First-principles data

Task: estimate the r2SCAN meta-GGA result for Bi6 Cd1 Nb3 O18 (P1, no. 1).
Answer: electrons per atom (filled shells, Bi 6s) 1.7, band centre from the valence band top (filled shells, Bi 6s) -8.00 eV, electrons per atom (filled shells, Bi 6p) 1.3, band centre from the valence band top (filled shells, Bi 6p) -3.43 eV, electrons per atom (filled shells, Cd 4d) 9.9 and band centre from the valence band top (filled shells, Cd 4d) -6.48 eV